Compound, Symmetry, System, Functional, Filled surface states above valence top [eV], Tensile surface stress averaged over directions [N/m]
Ba2YInSe5, Cmc21, "(100) surface, ending in half a plane of Ba2YInSe5 over Ba2YInSe5", r2SCAN+rVV10, 0.27, 0.3